DFT results

| Formula | Space group | Method | Remark | Result |
|---|---|---|---|---|
| amorphous Ca2Sc2O5/4H-SiC stack | - | r2SCAN with hybrid band edges | a learned potential made the glass; this method failed a lab check: barrier for electrons | ΔE_c (Ca2Sc2O5 relative to 4H-SiC) 0.270 eV |
| LaRh(111) (Cmcm)/Si2CN4(100) (Aea2) interface | - | r2SCAN+rVV10 with HSE06 band edges | this method failed a lab check: a barrier's change between two metals on one substrate | Schottky barrier Φ_n 2.52 eV; Schottky barrier Φ_p 3.25 eV |
| P63/mmc Tm(0001) on P63/mmc Lu(0001) | - | r2SCAN+rVV10 | - | work of interfacial separation 2.83 J m⁻²; shortest film–substrate distance 3.41 Å; contact potential across the interface -0.0863 eV |
| Hf3Sc | P6_3/mmc, No. 194 | r²SCAN | - | mean atomic volume 22.5 Å^3/atom |
| AgAlTe2(101) (I-42d)/ZrGeO4(112) (I4_1/a) heterointerface | - | r2SCAN+rVV10 with HSE06 band edges | - | ΔE_v (AgAlTe2 relative to ZrGeO4) 3.45 eV; ΔE_c (AgAlTe2 relative to ZrGeO4) -0.406 eV |
| Fm-3m Yb(111) on Fd-3m C(111) | - | r2SCAN+rVV10 | - | shortest film–substrate distance 2.21 Å |
| Pnma MoO3(100) on Amm2 BaTiO3(010) | - | r2SCAN+rVV10 | - | work of interfacial separation 0.326 J m⁻²; shortest film–substrate distance 2.79 Å; interface dipole potential 0.404 eV |
| WC(10-10) (P-6m2) with an Ir2P(111) (Fm-3m) overlayer | - | r2SCAN+rVV10 | - | work of interfacial separation 4.37 J m⁻²; shortest film–substrate distance 2.01 Å; contact potential across the interface -0.305 eV |